First-principles data

crystal  symmetry  case  functional  remark  result
t-zirconium(IV) oxide  -  +2.25% shear strain between [001] and [110]  DFT (PBEsol)  -  energy relative to the unstrained cell 0.584 meV/atom; shear stress 0.772 GPa
CaSnCl4  C2/m  on the lattice of CaSnBr4  r²SCAN+rVV10  -  hole mass (harmonic mean over directions) 1.511 m_e
CaB2Se4  Cccm  on the lattice of CaB2S4  DFT (PBEsol)  -  electron effective mass 0.39 m_e
Fe5GaCd2  P4/mmm  on the lattice of Fe5GaAl2  DFT (PBEsol)  -  magnetic moment 1.10 μB/atom
CsPF4  C2  -  SCAN  doubtful  hole mass (harmonic mean over directions) 5.426 m_e
CrPt2In  P4/mmm  -1.2% biaxial strain in the (001) plane  DFT (PBEsol)  -  largest spin moment on one atom 3.448 μB; energy relative to the unstrained cell 3.511 meV/atom; mean in-plane stress, positive in tension -2.964 GPa
Zr3SiO  Cmcm  -  MACE-MPA-0 (machine-learned potential)  -  lowest optical phonon at the zone centre (negative if imaginary) 103.2 cm⁻¹
CuScBrI3  P1  -  optB88-vdW  -  calculated smallest direct gap 2.504 eV